DFT results

Crystal & Space group & Case & Method & Remark & Result \\
\hline
vanadium rhenium sulfide VReS4 & - & 2D slab & DFT-PBE & - & electron affinity 4.5 eV \\
Li$_5$Cl$_4$Br & I4/mmm, no. 139 & at 4 GPa & r2SCAN+rVV10 & - & mean atomic volume 16 Å³ per atom \\
Hf$_5$ZrN$_6$ & P$\bar{6}$m2, no. 187 & at 8 GPa & DFT (LDA) & - & density of states within about 0.4 eV of the Fermi energy 0.245 states/eV per atom \\
CdCo$_3$O$_4$ & Pm, no. 6 & - & DFT-PBE & not the ground state & mean atomic volume 13 Å³ per atom \\
Ti$_2$CoCu & Pm, no. 6 & - & PET-OMat-S (machine-learned potential) & without LO-TO splitting & highest optical phonon frequency at Γ 291 cm⁻¹ \\
Lu2Bi2AsCl & P3m1 & - & PBE+D3(BJ) & - & density of states within about 0.4 eV of the Fermi energy 0.645 states/eV per atom \\
HfTiI$_8$ & P2, no. 3 & - & PBE+D3(BJ) & - & mean first-shell distance ⟨R⟩ for the I site 2.809 Å \\
pyrite-type PdSe$_2$ & - & - & optB86b-vdW & - & density of states within about 0.4 eV of the Fermi energy 0.584 states/eV per atom \\
InAlN2 & P3m1 & - & SevenNet-0 (machine-learned potential) & - & ΔH$_f$ -0.6 eV atom⁻¹ \\
Cs$_4$InNbBr$_{12}$ & R$\bar{3}$m, no. 166 & uniaxial strain ε = +0.8% along [11$\bar{2}$0] & DFT-PBE & doubtful & electron band mass 2.74 m0 \\
LiBe$_2$SiGe & P4/nmm, no. 129 & -1% (001) biaxial strain & DFT (LDA) & - & E(ε) − E(0) 1.642 meV per atom; mean in-plane normal stress in the tension-positive convention -1.916 GPa \\
cubic RbPbBr$_3$ & Pm$\bar{3}$m, no. 221 & at 2 GPa & WC & - & orientationally averaged effective hole mass (harmonic average) 0.119 m0 \\
CdSiN$_2$ & R3m, no. 160 & - & MACE-MPA-0+D3(BJ) (machine-learned potential) & - & mean atomic volume 12 Å³ per atom \\
WTeO$_6$ & P4/mbm, no. 127 & - & DFT-PBEsol & - & mean atomic volume 13 Å³ per atom \\
Mg$_5$STe$_4$ & R3m, no. 160 & - & DFT-PBEsol & - & orientationally averaged effective hole mass (harmonic average) 0.492 m0 \\
NbC & P-6m2 & on the lattice of NbN & DFT-PBE & - & elastic stiffness constant C$_{13}$ 168.8 GPa; elastic stiffness constant C$_{33}$ 790.5 GPa; elastic stiffness constant C$_{44}$ 59.51 GPa \\